DFT results

crystal & space group & method & remark & lowest optical phonon at the zone centre (negative if imaginary) [cm⁻¹] \\
\hline
KAuCdS₂ & P2/c & DFT (PBEsol) & - & 35.73 \\
Sc₃Co₂Pd & P4/mmm & SevenNet-0 (machine-learned potential) & - & 63.42 \\
Sc₂In₃ & P4/m & DFT (PBEsol) & - & 71.11 \\
WTiO4 & I41md & PET-OMAD-S (machine-learned potential) & - & 140.0 \\
BiAsTe₃ & P2₁/m & SevenNet-l3i5 (machine-learned potential) & - & 26.16 \\
Sr5N2S2 & C2/m & DFT (r2SCAN) & - & 62.70 \\
Zr₂TaRh & P4/mmm & DFT (PBEsol) & - & 109.2 \\
CuCdGaS₃ & Cm & DFT (PBEsol) & - & 57.23 \\
FeCoPt₄Ni₄ & P4mm & EAM (force field) & doubtful: it relaxed to a cell whose proportions differ from the given one's by over 8% & 49.55 \\
FeNi2 & P-62m & EAM (force field) & - & -99.31 \\
In₂AlAs₂Sb & I4̄m2 & DFT (PBEsol) & - & 39.60 \\
Ta₂NiAl₃ & P6₃/mmc & EAM (force field) & doubtful: it relaxed to a cell whose proportions differ from the given one's by over 8% & -63.59 \\
Mg₃Y₃AgZn₂ & P6̄2m & DFT (PBEsol) & - & 88.46 \\
Hf₄NiSn & P4/mcc & DFT (PBEsol) & - & 54.84 \\
CoNiAs & F4̄3m & PET-OMat-S (machine-learned potential) & - & 231.9 \\
TiNi₅ & Cmmm & EAM (force field) & - & 165.2 \\